Compound	Space group	System	lab value	Method	Result
t-ZrO₂	-	-	Poisson's ratio 0.31 (tetragonal, TZP ceramic)	PET-OMat-S (machine-learned potential)	elastic constant C44 18.49 GPa; Poisson's ratio (Hill average) 0.345
SbAlPAs	P3m1	-	-	DFT (PBEsol)	energy of formation -0.04 eV/atom
Rb₂Nb₄Cr₂O₁₃	#12	-	-	PBE+U	net moment 0.00 μB/atom
pyrite-type RuS₂	#205	at a pressure of 3 GPa	-	r2SCAN meta-GGA	mean electron mass 0.36 m_e